Calculated properties

With DFT (r2SCAN), we obtain for LuNi3Si2 [P6/mmm, #191] (+1% (0001) biaxial strain) a mean atomic volume of 13.5 Å³/atom. Calculations on PtAgRu6 [P2/m] with DFT (r2SCAN) yield a lowest optical phonon frequency at Γ (imaginary shown as negative) of 66.46 1/cm.